Simulation summary

LiPd6As (I4/mmm, #139), (114)-oriented surface | learned potential, on a structure that it relaxed and DFT didn't | E_ads of CO (MLIP energy and geometry, no DFT relaxation) -1.75 eV